Simulation summary

crystal	symmetry	case	theory	remark	result
CuZn15	P-6m2	-	WC	-	density of electronic states g(E) within roughly 0.4 eV on either side of the Fermi level 0.188 states/eV per atom
Ga2Se2Te	I41md	aluminum at the gallium position (Al_{Ga}), 12.5% Al	HSE06	-	unit-cell parameter a 7.341 angstrom; unit-cell parameter c 10.87 angstrom; average of the 4 shortest interatomic distances from the doping site 2.466 angstrom; relative change in volume per atom -0.321 %
MnPtGe	P-6m2	-	PBEsol	-	atomic volume 15 Å^3/atom
Ti2WRu	P4/mmm	neutral W vacancy, 32-atom cell	r²SCAN+D3(BJ)	-	density of electronic states g(E) within roughly 0.4 eV on either side of the Fermi level 0.853 states/eV per atom
MgV2Cl6	C2/m	-	r²SCAN+D3(BJ)	not the ground state	maximum atom-resolved spin moment 2.621 μ_B
MnFe2Al	Fm-3m	zinc at the manganese position (Zn_{Mn}), 1 in 8	r2SCAN	not the ground state; doubtful: two programs disagree under PBEsol	spin polarization around the Fermi energy -49.90 %; total spin moment per cell 59.24 μ_B
IrNiO4	P2/c	-	r2SCAN	doubtful	density of electronic states g(E) within roughly 0.4 eV on either side of the Fermi level 0.427 states/eV per atom; spin polarization around the Fermi energy -6.47 %; maximum atom-resolved spin moment 1.130 μ_B
CaPdZn11	P-1	neutral zinc vacancy (V_{Zn}) (site 6 of 7), 26-atom cell	r²SCAN+SOC	-	density of electronic states g(E) within roughly 0.4 eV on either side of the Fermi level 0.317 states/eV per atom
ordered Ba0.5Sr0.5Mg6Zn4	P-6m2	-	HSE06	-	atomic volume 22 Å^3/atom
CrPO5	P4/n	two-dimensional (2D) nanosheet, 2 layers	LDA	-	maximum atom-resolved spin moment 0.708 μ_B
Ca2PdPt5Al4	Cmmm	-	HSEsol	-	energy relative to the composition-weighted average of CaPt3Al2 and CaPd3Al2 in their P6/mmm forms -4.412 meV atom⁻¹
MnPtCuAl	-	(110)-oriented film, about 11 Å thick, with In for the outermost Al	BEEF-vdW	-	magnetization M 1.0 μ_B/atom